Within CCSD(T)//ωB97X-D3(BJ), the reaction POBr₂(g) → PBr₂(g) + O(g) (remark: not checked against measurements) is found to have a bond dissociation energy at 0 K of 4.80 eV.
Within r2SCAN-D4//ωB97X-D3(BJ), the C₂HF + F dissociation channel of the isolated CHF=CF molecule (parent molecule: 1,2-difluorovinyl radical) (remark: not checked against measurements) is found to have a bond dissociation energy at 0 K of 2.72 eV.